Calculated properties

Na4ClF3 in Pm-3m | PBE+D3(BJ) (remark: doubtful: the cell and its end members may not have kept one structure) | energy of mixing from NaCl and NaF in the Fm-3m structure 122.3 meV/atom
Na2ClF in P4/mmm | DFT-PBE (remark: doubtful: the cell and its end members may not have kept one structure) | energy of mixing from NaCl and NaF in the Fm-3m structure 121.1 meV/atom